GGA-PBEsol gives SbRh3 (Pm-3m) (+1.2% biaxial strain in the (001) plane) an average volume per atom of 15.1 Å³/atom.